DFT results

crystal	method	remark	result
pseudomorphic Zn on Mg(0001)	GGA-PBEsol	the same calculation in r2SCAN+rVV10 missed its lab check on wetting	layer 1 addition energy per atom, relative to the equilibrium bulk metal (negative: wets) 0.38 eV; ΔEf (ML 2) per atom vs. unstrained bulk metal 0.16 eV; ΔEf (ML 3) per atom vs. unstrained bulk metal 0.15 eV; excess surface energy of the monolayer-covered substrate over the bare substrate, bulk-metal reference 0.70 J/m²; Eb(1 ML) = (E_slab + N E_atom − EML/slab)/N 1.20 eV; energy of the substrate-capped first monolayer relative to the uncapped overlayer, per film atom -0.30 eV
pseudomorphic Ta overlayer on Ir(100)	RPBE	the same calculation in r2SCAN+rVV10 missed its lab check on wetting	layer 1 addition energy per atom, relative to the equilibrium bulk metal (negative: wets) -0.30 eV; ΔEf (ML 2) per atom vs. unstrained bulk metal -0.12 eV; ΔEf (ML 3) per atom vs. unstrained bulk metal 0.22 eV; excess surface energy of the monolayer-covered substrate over the bare substrate, bulk-metal reference -0.63 J/m²; Eb(1 ML) = (E_slab + N E_atom − EML/slab)/N 7.77 eV; energy of the substrate-capped first monolayer relative to the uncapped overlayer, per film atom -1.04 eV
pseudomorphic Mg overlayer on W(100)	GGA-PBEsol	the same calculation in r2SCAN+rVV10 missed its lab check on wetting	layer 1 addition energy per atom, relative to the equilibrium bulk metal (negative: wets) -1.37 eV; ΔEf (ML 2) per atom vs. unstrained bulk metal 0.02 eV; ΔEf (ML 3) per atom vs. unstrained bulk metal 0.04 eV; excess surface energy of the monolayer-covered substrate over the bare substrate, bulk-metal reference -2.20 J/m²; Eb(1 ML) = (E_slab + N E_atom − EML/slab)/N 3.08 eV; energy of the substrate-capped first monolayer relative to the uncapped overlayer, per film atom 3.64 eV
pseudomorphic Ru overlayer on clean TaC(100)	r²SCAN+rVV10	this method missed its lab check on wetting	layer 1 addition energy per atom, relative to the equilibrium bulk metal (negative: wets) 1.11 eV; ΔEf (ML 2) per atom vs. unstrained bulk metal 0.47 eV; ΔEf (ML 3) per atom vs. unstrained bulk metal 0.28 eV; excess surface energy of the monolayer-covered substrate over the bare substrate, bulk-metal reference 1.80 J/m²; Eb(1 ML) = (E_slab + N E_atom − EML/slab)/N 5.56 eV
pseudomorphic Zn on Pd(111)	RPBE	the same calculation in r2SCAN+rVV10 missed its lab check on wetting; the slab's magnetism may be an artefact	layer 1 addition energy per atom, relative to the equilibrium bulk metal (negative: wets) -0.65 eV; ΔEf (ML 2) per atom vs. unstrained bulk metal -0.09 eV; ΔEf (ML 3) per atom vs. unstrained bulk metal -0.01 eV; excess surface energy of the monolayer-covered substrate over the bare substrate, bulk-metal reference -1.53 J/m²; Eb(1 ML) = (E_slab + N E_atom − EML/slab)/N 1.40 eV; energy of the substrate-capped first monolayer relative to the uncapped overlayer, per film atom -0.47 eV
pseudomorphic Au overlayer on Al(110)	RPBE	the same calculation in r2SCAN+rVV10 missed its lab check on wetting	layer 1 addition energy per atom, relative to the equilibrium bulk metal (negative: wets) -0.84 eV; ΔEf (ML 2) per atom vs. unstrained bulk metal 0.13 eV; ΔEf (ML 3) per atom vs. unstrained bulk metal 0.02 eV; excess surface energy of the monolayer-covered substrate over the bare substrate, bulk-metal reference -1.15 J/m²; Eb(1 ML) = (E_slab + N E_atom − EML/slab)/N 3.30 eV; energy of the substrate-capped first monolayer relative to the uncapped overlayer, per film atom 0.29 eV
pseudomorphic Fe overlayer on clean TiN(100)	r²SCAN+rVV10	this method missed its lab check on wetting	layer 1 addition energy per atom, relative to the equilibrium bulk metal (negative: wets) 1.26 eV; ΔEf (ML 2) per atom vs. unstrained bulk metal -0.51 eV; ΔEf (ML 3) per atom vs. unstrained bulk metal 0.11 eV; excess surface energy of the monolayer-covered substrate over the bare substrate, bulk-metal reference 2.26 J/m²; Eb(1 ML) = (E_slab + N E_atom − EML/slab)/N 3.63 eV
pseudomorphically strained Pd thin film on an adsorbate-free W-terminated WC(0001) substrate	GGA-PBEsol	the same calculation in r2SCAN+rVV10 missed its lab check on wetting	layer 1 addition energy per atom, relative to the equilibrium bulk metal (negative: wets) -0.92 eV; ΔEf (ML 2) per atom vs. unstrained bulk metal -0.05 eV; ΔEf (ML 3) per atom vs. unstrained bulk metal 0.22 eV; excess surface energy of the monolayer-covered substrate over the bare substrate, bulk-metal reference -2.01 J/m²; Eb(1 ML) = (E_slab + N E_atom − EML/slab)/N 5.36 eV
pseudomorphic Zn on Ta(100)	r²SCAN+rVV10	this method missed its lab check on wetting	layer 1 addition energy per atom, relative to the equilibrium bulk metal (negative: wets) -0.75 eV; ΔEf (ML 2) per atom vs. unstrained bulk metal -0.08 eV; ΔEf (ML 3) per atom vs. unstrained bulk metal 0.04 eV; excess surface energy of the monolayer-covered substrate over the bare substrate, bulk-metal reference -1.10 J/m²; Eb(1 ML) = (E_slab + N E_atom − EML/slab)/N 2.43 eV; energy of the substrate-capped first monolayer relative to the uncapped overlayer, per film atom 1.51 eV
pseudomorphic Zn overlayer on single-layer WSe₂	r²SCAN+rVV10	this method missed its lab check on wetting	layer 1 addition energy per atom, relative to the equilibrium bulk metal (negative: wets) 1.08 eV; ΔEf (ML 2) per atom vs. unstrained bulk metal 0.40 eV; ΔEf (ML 3) per atom vs. unstrained bulk metal 0.26 eV; excess surface energy of the monolayer-covered substrate over the bare substrate, bulk-metal reference 1.83 J/m²; Eb(1 ML) = (E_slab + N E_atom − EML/slab)/N 0.61 eV
pseudomorphic Ir on bare MgO(100)	GGA-PBEsol	the same calculation in r2SCAN+rVV10 missed its lab check on wetting; a layer relaxed to another structure in this method	layer 1 addition energy per atom, relative to the equilibrium bulk metal (negative: wets) 3.50 eV; ΔEf (ML 2) per atom vs. unstrained bulk metal -0.25 eV; excess surface energy of the monolayer-covered substrate over the bare substrate, bulk-metal reference 6.38 J/m²; Eb(1 ML) = (E_slab + N E_atom − EML/slab)/N 4.87 eV
pseudomorphic Au overlayer on Mo(100)	RPBE	the same calculation in r2SCAN+rVV10 missed its lab check on wetting	layer 1 addition energy per atom, relative to the equilibrium bulk metal (negative: wets) -0.85 eV; ΔEf (ML 2) per atom vs. unstrained bulk metal -0.02 eV; ΔEf (ML 3) per atom vs. unstrained bulk metal 0.04 eV; excess surface energy of the monolayer-covered substrate over the bare substrate, bulk-metal reference -1.35 J/m²; Eb(1 ML) = (E_slab + N E_atom − EML/slab)/N 3.31 eV; energy of the substrate-capped first monolayer relative to the uncapped overlayer, per film atom 2.33 eV
pseudomorphic Ta on Hf(0001)	r²SCAN+rVV10	this method missed its lab check on wetting; the slab's magnetism may be an artefact	layer 1 addition energy per atom, relative to the equilibrium bulk metal (negative: wets) 0.89 eV; ΔEf (ML 2) per atom vs. unstrained bulk metal 0.16 eV; ΔEf (ML 3) per atom vs. unstrained bulk metal 0.29 eV; excess surface energy of the monolayer-covered substrate over the bare substrate, bulk-metal reference 1.63 J/m²; Eb(1 ML) = (E_slab + N E_atom − EML/slab)/N 7.41 eV; energy of the substrate-capped first monolayer relative to the uncapped overlayer, per film atom -0.36 eV
pseudomorphic W overlayer on Mo(100)	r²SCAN+rVV10	this method missed its lab check on wetting; the program warned about an electronic state; the slab's magnetism may be an artefact	layer 1 addition energy per atom, relative to the equilibrium bulk metal (negative: wets) 0.50 eV; ΔEf (ML 2) per atom vs. unstrained bulk metal 0.07 eV; excess surface energy of the monolayer-covered substrate over the bare substrate, bulk-metal reference 0.81 J/m²; Eb(1 ML) = (E_slab + N E_atom − EML/slab)/N 7.85 eV; energy of the substrate-capped first monolayer relative to the uncapped overlayer, per film atom -0.51 eV
pseudomorphic Hf on bare TiN(111), ending in Ti	r²SCAN+rVV10	this method missed its lab check on wetting; the slab's magnetism may be an artefact	layer 1 addition energy per atom, relative to the equilibrium bulk metal (negative: wets) -0.03 eV; ΔEf (ML 2) per atom vs. unstrained bulk metal 0.16 eV; ΔEf (ML 3) per atom vs. unstrained bulk metal 0.17 eV; excess surface energy of the monolayer-covered substrate over the bare substrate, bulk-metal reference -0.07 J/m²; Eb(1 ML) = (E_slab + N E_atom − EML/slab)/N 6.72 eV
coherent Ru film on TiN(111) whose next N plane is entirely O	rev-vdW-DF2	the same calculation in r2SCAN+rVV10 missed its lab check on wetting; an idealized termination	layer 1 addition energy per atom, relative to the equilibrium bulk metal (negative: wets) 2.77 eV; ΔEf (ML 2) per atom vs. unstrained bulk metal -0.22 eV; ΔEf (ML 3) per atom vs. unstrained bulk metal 0.29 eV; excess surface energy of the monolayer-covered substrate over the bare substrate, bulk-metal reference 5.74 J/m²; Eb(1 ML) = (E_slab + N E_atom − EML/slab)/N 4.39 eV
pseudomorphic Au on Mg(0001)	rev-vdW-DF2	the same calculation in r2SCAN+rVV10 missed its lab check on wetting	layer 1 addition energy per atom, relative to the equilibrium bulk metal (negative: wets) -0.25 eV; ΔEf (ML 2) per atom vs. unstrained bulk metal 0.22 eV; ΔEf (ML 3) per atom vs. unstrained bulk metal 0.12 eV; excess surface energy of the monolayer-covered substrate over the bare substrate, bulk-metal reference -0.46 J/m²; Eb(1 ML) = (E_slab + N E_atom − EML/slab)/N 3.62 eV; energy of the substrate-capped first monolayer relative to the uncapped overlayer, per film atom -0.52 eV
pseudomorphic Pd overlayer on Pt(111)	GGA-PBEsol	the same calculation in r2SCAN+rVV10 missed its lab check on wetting	layer 1 addition energy per atom, relative to the equilibrium bulk metal (negative: wets) -0.07 eV; ΔEf (ML 2) per atom vs. unstrained bulk metal -0.03 eV; ΔEf (ML 3) per atom vs. unstrained bulk metal 0.02 eV; excess surface energy of the monolayer-covered substrate over the bare substrate, bulk-metal reference -0.17 J/m²; Eb(1 ML) = (E_slab + N E_atom − EML/slab)/N 4.52 eV; energy of the substrate-capped first monolayer relative to the uncapped overlayer, per film atom -0.06 eV
pseudomorphic Pt on Fe(100)	RPBE	the same calculation in r2SCAN+rVV10 missed its lab check on wetting	layer 1 addition energy per atom, relative to the equilibrium bulk metal (negative: wets) -0.74 eV; ΔEf (ML 2) per atom vs. unstrained bulk metal 0.18 eV; ΔEf (ML 3) per atom vs. unstrained bulk metal 0.03 eV; excess surface energy of the monolayer-covered substrate over the bare substrate, bulk-metal reference -1.46 J/m²; Eb(1 ML) = (E_slab + N E_atom − EML/slab)/N 5.57 eV; energy of the substrate-capped first monolayer relative to the uncapped overlayer, per film atom 0.37 eV
pseudomorphic Ir overlayer on W(100)	GGA-PBEsol	the same calculation in r2SCAN+rVV10 missed its lab check on wetting	layer 1 addition energy per atom, relative to the equilibrium bulk metal (negative: wets) -0.94 eV; ΔEf (ML 2) per atom vs. unstrained bulk metal 0.82 eV; ΔEf (ML 3) per atom vs. unstrained bulk metal 0.57 eV; excess surface energy of the monolayer-covered substrate over the bare substrate, bulk-metal reference -1.52 J/m²; Eb(1 ML) = (E_slab + N E_atom − EML/slab)/N 9.32 eV; energy of the substrate-capped first monolayer relative to the uncapped overlayer, per film atom 1.30 eV
pseudomorphic Hf on monolayer WS2	r²SCAN+rVV10	this method missed its lab check on wetting	layer 1 addition energy per atom, relative to the equilibrium bulk metal (negative: wets) 1.25 eV; ΔEf (ML 2) per atom vs. unstrained bulk metal -0.20 eV; ΔEf (ML 3) per atom vs. unstrained bulk metal 0.07 eV; excess surface energy of the monolayer-covered substrate over the bare substrate, bulk-metal reference 2.30 J/m²; Eb(1 ML) = (E_slab + N E_atom − EML/slab)/N 5.44 eV
pseudomorphic Pb overlayer on single-layer MoS₂	GGA-PBEsol	the same calculation in r2SCAN+rVV10 missed its lab check on wetting	layer 1 addition energy per atom, relative to the equilibrium bulk metal (negative: wets) 0.56 eV; ΔEf (ML 2) per atom vs. unstrained bulk metal 0.13 eV; ΔEf (ML 3) per atom vs. unstrained bulk metal 0.22 eV; excess surface energy of the monolayer-covered substrate over the bare substrate, bulk-metal reference 1.04 J/m²
pseudomorphic Os overlayer on Pd(110)	RPBE	the same calculation in r2SCAN+rVV10 missed its lab check on wetting; the program warned about an electronic state; the slab's magnetism may be an artefact	layer 1 addition energy per atom, relative to the equilibrium bulk metal (negative: wets) 1.81 eV; ΔEf (ML 2) per atom vs. unstrained bulk metal -0.18 eV; ΔEf (ML 3) per atom vs. unstrained bulk metal 0.34 eV; excess surface energy of the monolayer-covered substrate over the bare substrate, bulk-metal reference 2.59 J/m²; Eb(1 ML) = (E_slab + N E_atom − EML/slab)/N 5.79 eV; energy of the substrate-capped first monolayer relative to the uncapped overlayer, per film atom -0.82 eV
pseudomorphic Nb on Rh(110)	GGA-PBEsol	the same calculation in r2SCAN+rVV10 missed its lab check on wetting	layer 1 addition energy per atom, relative to the equilibrium bulk metal (negative: wets) -0.64 eV; ΔEf (ML 2) per atom vs. unstrained bulk metal 0.24 eV; ΔEf (ML 3) per atom vs. unstrained bulk metal 0.22 eV; excess surface energy of the monolayer-covered substrate over the bare substrate, bulk-metal reference -1.01 J/m²; energy of the substrate-capped first monolayer relative to the uncapped overlayer, per film atom -0.70 eV
pseudomorphic Cu on bare θ-TaN(0001), ending in Ta	rev-vdW-DF2	the same calculation in r2SCAN+rVV10 missed its lab check on wetting	layer 1 addition energy per atom, relative to the equilibrium bulk metal (negative: wets) -0.38 eV; ΔEf (ML 2) per atom vs. unstrained bulk metal 0.07 eV; ΔEf (ML 3) per atom vs. unstrained bulk metal 0.27 eV; excess surface energy of the monolayer-covered substrate over the bare substrate, bulk-metal reference -0.82 J/m²; Eb(1 ML) = (E_slab + N E_atom − EML/slab)/N 3.98 eV
pseudomorphic Cu overlayer on Ni(111)	r²SCAN+rVV10	this method missed its lab check on wetting	layer 1 addition energy per atom, relative to the equilibrium bulk metal (negative: wets) -0.11 eV; excess surface energy of the monolayer-covered substrate over the bare substrate, bulk-metal reference -0.35 J/m²; Eb(1 ML) = (E_slab + N E_atom − EML/slab)/N 4.25 eV; energy of the substrate-capped first monolayer relative to the uncapped overlayer, per film atom 0.24 eV
pseudomorphic Ag overlayer on Fe(100)	RPBE	the same calculation in r2SCAN+rVV10 missed its lab check on wetting	layer 1 addition energy per atom, relative to the equilibrium bulk metal (negative: wets) -0.32 eV; ΔEf (ML 2) per atom vs. unstrained bulk metal 0.00 eV; ΔEf (ML 3) per atom vs. unstrained bulk metal 0.03 eV; excess surface energy of the monolayer-covered substrate over the bare substrate, bulk-metal reference -0.62 J/m²; Eb(1 ML) = (E_slab + N E_atom − EML/slab)/N 2.33 eV; energy of the substrate-capped first monolayer relative to the uncapped overlayer, per film atom 1.30 eV
pseudomorphic Fe on Cu(111)	rev-vdW-DF2	the same calculation in r2SCAN+rVV10 missed its lab check on wetting	layer 1 addition energy per atom, relative to the equilibrium bulk metal (negative: wets) 0.61 eV; ΔEf (ML 2) per atom vs. unstrained bulk metal 0.06 eV; ΔEf (ML 3) per atom vs. unstrained bulk metal 0.12 eV; excess surface energy of the monolayer-covered substrate over the bare substrate, bulk-metal reference 1.73 J/m²; Eb(1 ML) = (E_slab + N E_atom − EML/slab)/N 4.42 eV; energy of the substrate-capped first monolayer relative to the uncapped overlayer, per film atom -0.25 eV
pseudomorphic Fe overlayer on Ir(100)	r²SCAN+rVV10	this method missed its lab check on wetting	layer 1 addition energy per atom, relative to the equilibrium bulk metal (negative: wets) -0.33 eV; ΔEf (ML 2) per atom vs. unstrained bulk metal 0.00 eV; ΔEf (ML 3) per atom vs. unstrained bulk metal -0.06 eV; excess surface energy of the monolayer-covered substrate over the bare substrate, bulk-metal reference -0.73 J/m²; Eb(1 ML) = (E_slab + N E_atom − EML/slab)/N 5.22 eV; energy of the substrate-capped first monolayer relative to the uncapped overlayer, per film atom 0.09 eV
pseudomorphic Mo overlayer on Nb(100)	RPBE	the same calculation in r2SCAN+rVV10 missed its lab check on wetting	layer 1 addition energy per atom, relative to the equilibrium bulk metal (negative: wets) 0.37 eV; ΔEf (ML 2) per atom vs. unstrained bulk metal 0.10 eV; ΔEf (ML 3) per atom vs. unstrained bulk metal 0.15 eV; excess surface energy of the monolayer-covered substrate over the bare substrate, bulk-metal reference 0.54 J/m²; Eb(1 ML) = (E_slab + N E_atom − EML/slab)/N 5.28 eV; energy of the substrate-capped first monolayer relative to the uncapped overlayer, per film atom -0.51 eV
pseudomorphic V overlayer on Au(110)	RPBE	the same calculation in r2SCAN+rVV10 missed its lab check on wetting; includes a change of the substrate itself	layer 1 addition energy per atom, relative to the equilibrium bulk metal (negative: wets) 0.92 eV; ΔEf (ML 2) per atom vs. unstrained bulk metal 0.84 eV; excess surface energy of the monolayer-covered substrate over the bare substrate, bulk-metal reference 1.19 J/m²; Eb(1 ML) = (E_slab + N E_atom − EML/slab)/N 3.91 eV; energy of the substrate-capped first monolayer relative to the uncapped overlayer, per film atom -0.58 eV
pseudomorphic Re overlayer on Pd(111)	r²SCAN+rVV10	this method missed its lab check on wetting; the slab's magnetism may be an artefact	layer 1 addition energy per atom, relative to the equilibrium bulk metal (negative: wets) 0.84 eV; ΔEf (ML 2) per atom vs. unstrained bulk metal -0.38 eV; ΔEf (ML 3) per atom vs. unstrained bulk metal 0.09 eV; excess surface energy of the monolayer-covered substrate over the bare substrate, bulk-metal reference 2.06 J/m²; Eb(1 ML) = (E_slab + N E_atom − EML/slab)/N 7.12 eV; energy of the substrate-capped first monolayer relative to the uncapped overlayer, per film atom -0.78 eV